Compound; Symmetry; Case; Functional; Remark; Pair binding energy (positive means attraction) for N_{i}[3+] + N_{i}[3+] -> (N_{i}–N_{i})[6+] [eV]
monoclinic HfO2; P21/c; N_{i}–N_{i} pair; HSE06; "N_i–N_i(+6) may not be converged; N_i can rearrange into a lower defect"; -1.20